| Crystal | Symmetry | Method | Result |
|---|---|---|---|
| Ca5MnBr12 | C2/m | r²SCAN+U+rVV10 | shortest Mn–Br bond length 2.73 Å; shortest Ca–Br bond length 2.88 Å |
| PmNd₄Ce₃N₈ | R3̄m | r²SCAN | shortest Ce–N bond length 2.51 Å; shortest Pm–N bond length 2.55 Å; shortest Nd–N bond length 2.57 Å |
| Ga₂Ta₅Si | I4/mcm | r²SCAN | shortest Ga–Ga distance 2.47 Å; shortest Ta–Ga bond length 2.59 Å; shortest Ta–Si bond length 2.72 Å |
| InRu₅Sc₂Si₂ | P4/mbm | r²SCAN | shortest Ru–Si bond length 2.32 Å; shortest Ru–In bond length 2.72 Å; shortest Sc–Si bond length 2.78 Å |
| LaAu2Ga2 | I4/mmm | r²SCAN | shortest Ga–Ga distance 2.48 Å; shortest Au–Ga bond length 2.61 Å; shortest La–Au bond length 3.40 Å |
| KNa3Al4Si4O16 | P63 | r²SCAN | shortest Si–O bond length 1.61 Å; shortest Al–O bond length 1.72 Å; shortest Na–O bond length 2.49 Å; shortest K–O bond length 2.95 Å |
| Ga5Bi | Cmmm | r²SCAN | shortest Ga–Ga distance 2.66 Å; shortest Ga–Bi bond length 3.12 Å |
| In₆YLa | P4/mmm | r²SCAN | shortest In–In distance 3.27 Å; shortest Y–In bond length 3.27 Å; shortest La–In bond length 3.32 Å |
| C₂₀H₃₈N₂O₈ | P1̄ | r²SCAN+rVV10 | shortest C–H bond length 1.09 Å; shortest C–O bond length 1.24 Å; shortest C–N bond length 1.35 Å |
| YZrRu | P-62m | r²SCAN | shortest Zr–Ru bond length 2.65 Å; shortest Y–Ru bond length 2.92 Å |
| Ni3CrS4 | P-43m | r²SCAN | shortest Cr–S bond length 2.15 Å; shortest Ni–S bond length 2.21 Å |
| KYF4 | P31 | r²SCAN | shortest Y–F bond length 2.16 Å; shortest K–F bond length 2.56 Å |